Within r²SCAN, a Ga atom (bonded to 4 O; 2.04 Å from the defect) at an O vacancy (charge 0; the missing O was bonded to 2 In, 1 Ga and 1 Zn; nearest metals In at 1.9 Å, Zn at 2.0 Å, Ga at 2.0 Å, In at 2.1 Å and Zn at 3.3 Å) in amorphous InGaZnO4 (remark: such values missed their lab check; a learned potential made the glass) is found to have a ⁷¹Ga quadrupole coupling constant (C_Q) of 16.2 MHz and an EFG tensor asymmetry of 0.38.